First-principles data

- Na2PdH3 [Cmmm]: hybrid DFT (HSE06) volume 15 Å³/atom
- ScMgSi [P-62m]: DFT (r2SCAN) net magnetic moment 0.3 μB/atom
- rhombohedral MoI3 (molybdenum triiodide) [R-3]: r2SCAN+rVV10 formation energy -0.4 eV/atom; vs observed: MoI3 (phase not stated): formation enthalpy = -113 kJ/mol
- EuH2S2 [P-3m1]: r2SCAN+rVV10 volume 20 Å³/atom
- tetragonal Ca3PrPd2Hg2 [P4/mmm]: DFT (r2SCAN) density 7.44 g/cm³, energy above competing phases 69 meV/atom, states at Fermi level 0.53 per eV per atom
- Li3SbO4 [Cmcm]: DFT (r2SCAN) density 4.60 g/cm³, energy above competing phases 78 meV/atom, cohesive energy 4.27 eV/atom
- Ti2Nb3 [C2/m]: DFT (PBE) density 7.04 g/cm³, energy above competing phases 57 meV/atom, cohesive energy 6.25 eV/atom, states at Fermi level 1.48 per eV per atom
- monoclinic Zn(OH)2 (zinc(II) hydroxide) [P21], non-spin-polarized: r2SCAN+rVV10 formation energy -1.3 eV/atom; vs observed: Zn(OH)2 (P212121): formation enthalpy = -642 kJ/mol (298 K)